First-principles data

crystal  space group  theory  net spin moment [μB/atom]
rhombohedral BTeO₃F  R3  r2SCAN+rVV10  0.0